When rhombohedral ordered AlP₀.₅Sb₀.₅ (space group R3m, no. 160) ((0001)-plane biaxial strain: -1.2%) is calculated with GGA-PBEsol, the energy relative to the unstrained cell is 3.178 meV/atom and the mean in-plane stress, positive in tension is -1.749 GPa.
When Mg2Pb2SnS5 (space group R3m) (+2.4% uniaxial strain along [0001]) is calculated with GGA-PBEsol, the energy relative to the unstrained cell is 2.960 meV/atom and the uniaxial stress, positive in tension is 1.833 GPa.
When In4GaP5 (space group I-4) (-3% uniaxial strain along [100]) is calculated with LDA, the energy relative to the unstrained cell is 4.973 meV/atom and the uniaxial stress, positive in tension is -2.168 GPa.
When full-Heusler AlFe₂Ta (space group Fm3̄m, no. 225) ((110)-plane biaxial strain: +0.8%) is calculated with mBEEF, the energy relative to the unstrained cell is 2.368 meV/atom and the mean in-plane stress, positive in tension is 4.027 GPa.
When orthorhombic zinc silicon nitride (space group Pna2₁, no. 33) ((001)-plane biaxial strain: -0.5%) is calculated with GGA-PBEsol, the energy relative to the unstrained cell is 0.744 meV/atom and the mean in-plane stress, positive in tension is -2.342 GPa.
When RbMgBi (space group P4/nmm) (-0.75% biaxial strain in the (110) plane) is calculated with mBEEF, the energy relative to the unstrained cell is 0.632 meV/atom and the mean in-plane stress, positive in tension is -0.336 GPa.
When Mg3ZnO4 (space group P-6m2) (+3% uniaxial strain along [11-20]) is calculated with vdW-DF-cx, the energy relative to the unstrained cell is 2.056 meV/atom and the uniaxial stress, positive in tension is 1.884 GPa.
We ran r2SCAN+D3(BJ) on thortveitite-type indium germanate (space group C2/m, no. 12) ((001)-plane biaxial strain: +1.5%) and found that its energy relative to the unstrained cell is 3.446 meV/atom and its mean in-plane stress, positive in tension is 2.826 GPa.
We ran r2SCAN+D3(BJ) on rhombohedral LaH₂I (space group R3̄m, no. 166) (applied [112̄0]–[11̄00] shear of +1.5%) and found that its energy relative to the unstrained cell is 0.544 meV/atom and its shear stress is 0.560 GPa.
When Fe2PtPd (space group P4/mmm) (+0.8% biaxial strain in the (001) plane) is calculated with SevenNet-l3i5 (machine-learned potential), the energy relative to the unstrained cell is 1.068 meV/atom and the mean in-plane stress, positive in tension is 1.483 GPa.
When orthorhombic CuYBaS₃ (space group Cmcm, no. 63) (applied [001]–[010] shear of +2.25%) is calculated with r2SCAN+D3(BJ), the energy relative to the unstrained cell is 0.579 meV/atom and the shear stress is 0.367 GPa.
When zinc blende magnesium selenide (space group F4̄3m, no. 216) ((110)-plane biaxial strain: -1.5%) is calculated with GGA-PBEsol, the energy relative to the unstrained cell is 2.744 meV/atom and the mean in-plane stress, positive in tension is -1.083 GPa.
When Ga2NAs (space group P3m1) (+1.5% biaxial strain in the (11-20) plane) is calculated with LDA, the energy relative to the unstrained cell is 3.803 meV/atom and the mean in-plane stress, positive in tension is 2.740 GPa.
We ran GGA-PBEsol on orthorhombic SnCs₂BrCl₃I₂ (space group Fmm2, no. 42) (+3% equibiaxial strain in (100), other strain components zero) and found that its energy relative to the unstrained cell is 4.587 meV/atom and its mean in-plane stress, positive in tension is 0.625 GPa.
We ran r²SCAN on orthorhombic silver thiophosphate (space group Pmn2₁, no. 31) ((100)-plane biaxial strain: -0.5%) and found that its energy relative to the unstrained cell is 0.242 meV/atom and its mean in-plane stress, positive in tension is -0.364 GPa.
When tetragonal Al₂BP₂As (space group I4̄m2, no. 119) ((001)-plane biaxial strain: -2.4%) is calculated with LDA, the energy relative to the unstrained cell is 11.56 meV/atom and the mean in-plane stress, positive in tension is -4.427 GPa.